Mn2Co3Sn [Cmmm, No. 65] by DFT-PBEsol → theoretical density 9.097 g/cc, average nearest-neighbor distance 2.456 Å, cell length a 4.060 Å, unit-cell edge length b 12.14 Å, cell length c 3.001 Å, average Sn-site bond length (14 nearest neighbors) 2.717 Å